Relaxed structures from a DFT study of an O vacancy near the interface of Al2O3/SiO2 on Si(001)

They can include metastable forms and reference structures, such as a clean host or a free molecule. Learned potentials proposed many of the starting structures, and made any amorphous part.

A periodic cell (Al42H4O118Si118, charge +1, net moment 1 μB), relaxed in HSE06:
282
Lattice="10.8885 0 0 0 10.8885 0 -0.3053 0.1939 35.7492" pbc="T T T"
Si 7.132 7.008 0.103
Si 1.112 6.53 0.299
Si 9.305 9.273 0.444
Si 6.629 1.065 0.509
Si 9.851 4.27 0.479
Si 4.308 9.912 0.506
Si 1.992 1.765 0.645
Si 3.626 3.497 0.564
Si 5.479 8.11 1.488
Si 2.714 5.379 1.627
Si 8.198 5.471 1.624
Si 0.131 2.696 1.739
Si 0.039 8.123 1.691
Si 5.454 2.662 1.772
Si 8.182 10.805 1.798
Si 2.873 0.085 1.998
Si 4.132 6.769 2.924
Si 9.602 1.327 3.043
Si 6.85 4.095 3.008
Si 1.404 4.095 3.135
Si 9.551 6.786 3.078
Si 6.79 9.417 3.063
Si 1.396 9.502 3.072
Si 4.229 1.389 3.321
Si 8.226 2.714 4.372
Si 5.479 5.447 4.368
Si 2.791 8.118 4.368
Si 8.193 8.135 4.435
Si 0.041 10.866 4.434
Si 2.779 2.766 4.519
Si 0.01 5.422 4.458
Si 5.54 10.801 4.521
Si 6.91 1.338 5.783
Si 1.4 1.35 5.8
Si 9.554 4.046 5.806
Si 4.151 4.123 5.819
Si 1.416 6.787 5.763
Si 6.832 6.779 5.78
Si 4.117 9.468 5.81
Si 9.558 9.515 5.786
Si 5.52 2.706 7.113
Si 8.194 5.429 7.141
Si 0.054 8.152 7.116
Si 2.761 10.868 7.139
Si 0.047 2.702 7.171
Si 2.765 5.457 7.165
Si 5.49 8.13 7.171
Si 8.237 10.883 7.17
Si 9.592 1.335 8.535
Si 4.145 1.353 8.471
Si 1.413 4.084 8.53
Si 6.836 4.077 8.496
Si 4.109 6.803 8.539
Si 9.582 6.796 8.488
Si 1.407 9.502 8.49
Si 6.862 9.513 8.518
Si 8.223 2.742 9.825
Si 2.819 2.725 9.856
Si 5.458 5.42 9.866
Si 0.052 5.469 9.885
Si 2.749 8.169 9.887
Si 8.247 8.156 9.876
Si 0.064 10.834 9.864
Si 5.459 10.86 9.85
Si 1.472 1.305 11.149
Si 6.83 1.385 11.119
Si 9.566 4.095 11.207
Si 6.832 6.788 11.182
Si 4.111 4.112 11.291
Si 1.4 6.839 11.292
Si 4.105 9.505 11.26
Si 9.642 9.473 11.277
Si 0.136 2.705 12.419
Si 8.221 10.941 12.414
Si 5.53 2.717 12.549
Si 8.162 5.45 12.561
Si 5.48 8.112 12.577
Si 2.742 10.868 12.624
Si 2.734 5.494 12.686
Si 0.094 8.145 12.78
Si 9.618 1.403 13.709
Si 6.872 9.597 13.739
Si 4.131 1.39 13.873
Si 1.299 4.057 13.932
Si 6.874 4.048 13.964
Si 9.499 6.701 14.028
Si 4.167 6.81 14.1
Si 1.472 9.589 14.196
Si 8.676 3.035 15.081
Si 8.382 8.488 15.097
Si 5.423 10.794 15.104
Si 2.937 2.934 15.168
Si 10.344 4.827 15.21
Si 10.571 10.795 15.235
Si 5.259 5.088 15.328
O 9.612 9.494 15.404
Si 3.224 8.523 15.461
O 4.043 4.046 15.607
O 4.404 9.621 15.616
H 6.081 0.515 16.288
O 8.306 2.214 16.478
O 2.352 2.354 16.583
H 10.733 5.128 16.617
O 7.689 8.35 16.589
O 10.445 0.636 16.706
O 5.807 5.381 16.836
O 2.995 8.156 17.071
Si 9.204 1.33 17.504
Si 8.072 7.846 18.044
O 7.875 6.266 18.09
Si 2.597 2.387 18.162
Si 6.491 5.44 18.277
O 3.898 10.409 18.258
O 8.335 0.292 18.374
O 9.835 2.427 18.52
Si 3.306 8.916 18.459
O 4.165 2.023 18.557
O 9.571 8.1 18.605
O 2.319 3.841 18.847
O 1.647 1.302 18.886
O 6.916 4.037 18.962
O 7.087 8.664 19.178
O 1.873 9.087 19.231
Si 4.358 0.621 19.326
O 5.656 6.175 19.407
O 4.214 8.307 19.613
Al 7.62 10.378 19.705
O 5.864 0.265 19.921
Si 9.947 2.732 20.069
Al 5.752 7.731 20.089
Si 9.688 8.045 20.225
O 0.103 3.925 20.285
Si 1.717 4.05 20.336
Al 1.548 1.055 20.574
Si 7.061 3.826 20.552
O 9.189 9.564 20.63
O 8.53 3.115 20.741
O 3.507 0.722 20.759
O 10.549 1.358 20.848
O 0.275 7.915 20.834
Si 1.558 8.829 20.758
O 2.154 5.439 20.939
O 8.938 6.822 20.868
O 5.904 2.842 21.055
O 2.154 2.69 21.248
O 7.823 0.47 21.342
Al 6.275 1.216 21.428
O 1.38 10.314 21.5
O 7.145 5.077 21.613
Al 9.519 10.978 21.66
O 6.077 7.924 21.811
O 2.499 8.208 21.948
Al 8.794 5.648 22.117
Al 2.824 6.437 22.145
Al 3.577 1.955 22.213
O 4.447 5.935 22.523
O 5.169 1.181 22.793
O 9.857 4.554 22.857
Al 6.248 6.052 22.994
Al 2.358 9.921 23.049
Al 5.597 8.668 23.281
O 10.053 10.837 23.275
O 2.669 0.824 23.411
O 3.359 3.195 23.533
O 8.069 6.487 23.504
O 4.048 9.528 23.548
O 2.298 5.867 23.75
Al 3.979 4.825 23.906
O 5.832 4.645 24.033
Al 4.857 0.148 24.153
O 0.514 2.479 24.229
O 6.366 10.055 24.158
Al 10.108 3.754 24.318
O 5.89 7.358 24.366
Al 10.216 1.167 24.467
Al 2.223 2.216 24.509
O -0.174 7.567 24.48
O 1.678 9.441 24.63
O 8.972 2.363 24.841
Al 1.01 6.302 24.81
Al 8.969 7.269 24.751
O 8.827 9.013 25.047
Al -0.142 9.316 25.193
O -0.079 4.975 25.379
Al 7.349 9.74 25.573
O 4.049 4.719 25.694
Al 3.147 9.414 25.705
O -0.129 0.197 25.763
Al 5.884 4.33 25.75
O 4.168 10.97 25.775
O 5.761 2.406 25.991
Al 7.624 2.286 26.107
O 7.629 4.061 26.146
Al 5.525 7.286 26.078
O 3.889 7.855 26.05
O 2.632 2.178 26.228
O 7.676 0.372 26.354
O 1.545 6.504 26.482
O 8.791 6.781 26.476
Al 4.302 1.753 26.826
O 6.238 5.857 26.787
O 6.514 8.681 26.811
O -0.183 9.062 27.019
Al 0.271 5.271 27.134
Al 3.261 4.671 27.229
Al 7.963 5.377 27.281
O 2.449 9.206 27.343
Al 0.106 10.97 27.498
O 1.585 4.163 27.564
Al 2.613 7.433 27.555
Al 9.68 7.819 27.641
O 9.613 4.486 27.807
O -0.152 2.016 27.939
O 7.976 2.214 27.928
Al 1.598 2.393 27.946
O 4.117 3.297 28.008
O 3.78 6.135 28.033
Al 7.991 0.499 28.081
O 1.729 0.573 28.072
O 10.64 6.541 28.337
O 4.362 0.679 28.404
Al 3.002 10.355 28.504
Al 9.405 2.918 28.637
Al 6.418 8.672 28.598
O 9.54 10.683 28.575
O 8.408 8.338 28.882
O 4.66 9.044 28.928
O 6.718 10.681 29.033
O 8.005 5.733 29.274
O 5.903 7.014 29.41
O 2.258 7.319 29.437
Al 9.893 5.418 29.607
Si 5.433 0.667 29.719
Al 4.019 6.688 29.736
O 2.212 2.822 29.751
Al 4.011 3.28 29.776
O 5.33 2.183 30.205
O 9.298 3.813 30.167
O 2.801 9.907 30.224
Si 9.794 10.904 30.217
O 8.963 1.356 30.37
O 0.703 4.991 30.384
Si 6.98 6.328 30.432
O 4.036 4.992 30.5
Si 8.939 8.167 30.493
Si 4.27 9.236 30.546
O 0.44 10.941 30.487
O 10.13 7.061 30.649
Al 1.171 6.894 30.805
Si 1.322 3.551 30.997
O 9.197 9.643 31.026
O 5.136 10.541 30.962
O 7.644 7.598 31.21
O 4.298 7.814 31.192
Al 9.398 2.667 31.483
Al 1.573 10.139 31.479
O 0.221 2.664 31.691
O 6.551 5.457 31.711
O 2.235 6.28 32.032
O 1.042 8.479 31.959
O 2.554 3.72 32.069
Si 3.313 5.147 32.062
O 8.285 2.57 32.721
O 2.415 11.011 32.668
O 4.431 5.365 33.162
Si 6.036 5.449 33.304
H 9.939 7.931 33.419
Si 0.451 8.352 33.544
O 6.53 4.083 33.941
O 0.563 9.89 34.036
Si 7.73 3.019 34.129
Si 1.931 10.8 34.178
O 6.421 6.643 34.327
O 1.224 7.375 34.578
O 1.524 1.293 34.885
O 7.108 1.785 34.936
O 8.939 3.726 34.918
H 3.66 3.903 34.888
O 3.019 9.884 34.961
O 7.941 8.363 35.55
O -0.297 5.582 35.644
O 5.183 0.219 35.717

A periodic cell (Al42H4O118Si118), relaxed in HSE06:
282
Lattice="10.8885 0 0 0 10.8885 0 -0.3053 0.1939 35.7492" pbc="T T T"
Si 7.051 7.074 0.098
Si 0.922 6.548 0.214
Si 6.504 1.105 0.373
Si 9.197 9.362 0.415
Si 3.51 3.521 0.509
Si 4.212 9.911 0.547
Si 1.905 1.754 0.626
Si 9.758 4.221 0.566
Si 2.6 5.428 1.543
Si 5.42 8.147 1.518
Si 8.101 5.502 1.61
Si 10.828 8.184 1.639
Si 5.363 2.699 1.698
Si 8.059 10.889 1.745
Si 0.098 2.708 1.803
Si 2.806 0.126 2.024
Si 4.035 6.788 2.889
Si 9.508 1.353 3.036
Si 6.753 4.121 2.975
Si 9.473 6.832 3.042
Si 1.367 4.148 3.131
Si 1.316 9.527 3.052
Si 6.723 9.485 3.055
Si 4.176 1.448 3.302
Si 5.389 5.471 4.342
Si 2.716 8.146 4.346
Si 8.144 2.757 4.353
Si 10.832 5.474 4.428
Si 8.128 8.184 4.414
Si 10.846 10.888 4.417
Si 2.735 2.82 4.514
Si 5.473 10.855 4.513
Si 6.758 6.816 5.743
Si 1.333 1.387 5.764
Si 6.848 1.38 5.779
Si 9.486 4.092 5.775
Si 4.096 4.161 5.828
Si 1.35 6.823 5.752
Si 4.047 9.506 5.783
Si 9.495 9.542 5.785
Si -0.015 2.743 7.14
Si 5.466 2.743 7.115
Si 8.129 5.471 7.115
Si -0.004 8.186 7.111
Si 5.426 8.168 7.144
Si 2.695 10.907 7.114
Si 2.703 5.497 7.157
Si 8.177 10.919 7.16
Si 4.086 1.383 8.456
Si 9.54 1.374 8.515
Si 1.353 4.116 8.511
Si 6.787 4.116 8.487
Si 4.056 6.841 8.524
Si 9.523 6.827 8.474
Si 1.354 9.538 8.478
Si 6.803 9.544 8.501
Si 2.765 2.761 9.838
Si 8.175 2.777 9.814
Si 0.013 10.873 9.847
Si 5.406 10.893 9.836
Si -0.003 5.501 9.871
Si 5.406 5.458 9.854
Si 2.702 8.205 9.875
Si 8.19 8.189 9.861
Si 1.424 1.342 11.132
Si 6.782 1.417 11.107
Si 9.519 4.127 11.198
Si 6.783 6.82 11.175
Si 4.065 4.142 11.279
Si 1.36 6.865 11.276
Si 4.063 9.535 11.251
Si 9.59 9.507 11.257
Si 8.174 0.082 12.405
Si 0.094 2.741 12.409
Si 5.487 2.752 12.543
Si 8.115 5.478 12.553
Si 5.437 8.142 12.575
Si 2.704 10.909 12.601
Si 2.696 5.521 12.682
Si 0.052 8.177 12.75
Si 9.576 1.436 13.693
Si 6.837 9.62 13.74
Si 4.091 1.421 13.866
Si 1.264 4.079 13.93
Si 6.836 4.076 13.968
Si 9.468 6.727 14.003
Si 4.134 6.831 14.102
Si 1.433 9.624 14.153
Si 8.644 3.059 15.081
Si 8.366 8.51 15.084
Si 5.381 10.818 15.096
Si 2.9 2.957 15.176
Si 10.308 4.857 15.199
Si 10.546 10.83 15.207
Si 5.233 5.11 15.355
Si 3.167 8.556 15.425
O 9.593 9.525 15.356
O 4.002 4.078 15.594
O 4.356 9.644 15.588
H 6.031 0.539 16.282
O 8.292 2.233 16.475
O 2.329 2.376 16.591
H 10.695 5.172 16.602
O 7.72 8.354 16.584
O 10.432 0.663 16.678
O 5.783 5.355 16.867
O 2.887 8.199 17.016
Si 9.195 1.344 17.503
O 7.886 6.252 18.04
Si 8.095 7.833 18.041
Si 2.597 2.388 18.174
O 3.857 10.408 18.239
O 8.335 0.287 18.35
Si 6.515 5.425 18.297
Si 3.256 8.914 18.419
O 4.167 2.01 18.532
O 9.836 2.436 18.511
O 9.587 8.061 18.626
O 1.65 1.301 18.892
O 2.34 3.84 18.864
O 6.964 4.03 18.981
O 7.098 8.661 19.134
O 1.858 9.061 19.246
Si 4.349 0.608 19.31
O 5.715 6.161 19.445
O 4.211 8.236 19.474
Al 7.623 10.365 19.69
O 5.855 0.248 19.886
Al 5.743 7.755 20.049
Si 9.976 2.72 20.068
O 0.129 3.915 20.284
Si 9.698 8.027 20.255
Si 1.744 4.036 20.362
Al 1.564 1.027 20.587
Si 7.101 3.811 20.578
O 9.194 9.554 20.621
O 3.514 0.71 20.747
O 10.569 1.333 20.816
O 8.57 3.103 20.754
Si 1.585 8.784 20.785
O 8.951 6.804 20.905
O 0.284 7.895 20.864
O 5.935 2.825 21.048
O 2.19 5.415 20.976
O 7.82 0.472 21.286
O 2.169 2.67 21.256
Al 6.262 1.187 21.411
O 1.413 10.276 21.51
Al 9.506 10.986 21.647
O 7.195 5.044 21.659
O 6.046 8.087 21.715
O 2.56 8.154 21.933
Al 3.576 1.927 22.242
Al 8.846 5.629 22.169
Al 2.898 6.388 22.189
O 4.523 5.835 22.534
O 5.173 1.151 22.788
O 9.906 4.534 22.915
Al 6.31 5.93 23.087
Al 2.38 9.933 23.073
Al 5.602 8.642 23.253
O 10.015 10.903 23.252
O 2.627 0.829 23.387
O 3.392 3.166 23.557
O 8.11 6.436 23.572
O 4.071 9.54 23.562
O 2.374 5.836 23.799
Al 4.047 4.769 23.952
O 5.917 4.531 24.096
O 6.432 10.002 24.107
Al 4.965 11.007 24.177
O 0.541 2.473 24.268
O 5.854 7.282 24.294
Al 10.163 3.755 24.399
Al 10.217 1.168 24.494
Al 2.243 2.195 24.532
O -0.1 7.534 24.493
O 1.703 9.431 24.631
Al 9.056 7.21 24.814
O 9.004 2.381 24.921
Al 1.088 6.289 24.87
O 8.883 8.95 25.041
Al -0.093 9.269 25.255
O -0.011 4.98 25.449
Al 7.374 9.636 25.557
O -0.082 0.163 25.74
O 4.144 4.729 25.729
Al 3.191 9.4 25.68
Al 5.976 4.26 25.833
O 4.203 10.967 25.759
O 3.815 7.778 25.931
O 5.829 2.329 26
Al 5.458 7.213 26.026
Al 7.682 2.145 26.234
O 2.713 2.192 26.234
O 7.747 0.252 26.323
O 7.654 3.942 26.411
O 8.909 6.762 26.543
O 1.555 6.562 26.555
O 6.292 8.68 26.643
O 6.346 5.87 26.737
Al 4.371 1.727 26.841
O -0.098 9.079 27.061
Al 0.332 5.366 27.237
Al 3.38 4.712 27.279
Al 8.039 5.402 27.342
O 2.553 9.219 27.338
Al 0.215 11.003 27.48
O 1.7 4.235 27.578
Al 2.706 7.457 27.558
O -0.016 2.085 27.716
Al 9.655 7.945 27.756
Al 1.707 2.425 27.88
O 9.698 4.536 27.852
O 8.158 1.916 27.975
O 4.232 3.326 28.012
O 3.988 6.219 27.982
O 1.811 0.587 28.069
Al 8.173 10.974 28.07
O 8.24 8.93 28.239
O 4.412 0.712 28.419
Al 9.512 2.876 28.453
O 10.629 6.638 28.516
Al 6.465 8.778 28.453
Al 3.079 10.371 28.506
O 9.825 10.86 28.725
O 4.692 9.026 28.897
O 6.719 10.724 29.007
O 8.16 5.799 29.396
O 2.391 7.241 29.419
O 6.151 7.206 29.509
Si 5.519 0.703 29.72
O 2.304 2.718 29.677
Al 9.96 5.315 29.698
Al 4.206 6.737 29.711
Al 4.079 3.264 29.785
O 9.404 3.561 30.077
O 5.403 2.206 30.237
O 0.861 4.834 30.234
O 2.9 9.912 30.219
O 4.157 5.019 30.441
Si 9.986 10.745 30.372
Si 7.215 6.514 30.547
Si 4.374 9.244 30.523
Al 1.302 6.716 30.739
O 9.673 9.211 30.713
O 0.603 11.043 30.697
O 8.981 0.925 30.948
Si 1.427 3.435 30.929
O 10.349 6.631 31.038
O 5.21 10.556 30.955
O 4.377 7.828 31.196
Al 9.482 2.504 31.496
O 7.999 7.577 31.486
Al 1.751 10.121 31.518
O 0.315 2.679 31.748
O 6.59 5.605 31.74
Si 9.563 7.93 31.69
O 2.761 3.588 31.907
O 1.252 8.423 31.881
Si 3.424 5.068 31.988
O 2.285 6.135 32.041
O 8.364 2.854 32.712
O 2.579 10.922 32.782
O 4.487 5.264 33.148
Si 6.066 5.541 33.302
Si 0.344 8.347 33.292
O 0.502 9.863 33.854
Si 7.717 3.06 34.121
O 6.676 4.288 34.067
Si 1.874 10.72 34.194
O 6.294 6.783 34.331
O 0.862 7.335 34.44
O 6.897 1.805 34.74
H 3.55 3.915 34.834
O 1.405 1.199 34.912
H 9.426 10.284 34.999
O 2.826 9.768 35.112
O 8.885 3.449 35.159
O 7.87 8.412 35.55
O 5.043 0.225 35.673
O 10.431 5.55 35.655
